decomposition of adsorbed Al(CH3)Cl2 to adsorbed AlCl2 and adsorbed CH3 on Al/Ru-terminated RuAl(110)
functional: RPBE//rev-vdW-DF2
remark: this method puts whole depositions too far uphill
reaction energy for separately adsorbed reactants and products: 0.12 eV

gaseous Rh(Me-amd)(C2H4), name: (N,N'-dimethylacetamidinato)(ethylene)rhodium
functional: binary-encounter-Bethe (BEB) theory on G0W0 levels//ωB97X-D3(BJ)
remark: not checked against measurements
electron-impact ionisation rate coefficient for Maxwellian electrons at kT = 2 eV: 2.3e-15 m³/s
electron-impact ionisation rate coefficient for Maxwellian electrons at kT = 3 eV: 1.2e-14 m³/s
electron-impact ionisation rate coefficient for Maxwellian electrons at kT = 5 eV: 5.7e-14 m³/s
electron-impact ionisation rate coefficient for Maxwellian electrons at kT = 10 eV: 2.4e-13 m³/s